We ran r2SCAN with semicore states on a Zn atom (bonded to 4 O at 1.93 to 2.09 Å) in amorphous InGaZnO$_4$ cooled from the melt at 270 K/ps (undefected host, quenched structure no. 8) (remark: such values missed their lab check; a learned potential made the glass) and found that its ⁶⁷Zn NQCC (C_Q) is 27.8 MHz.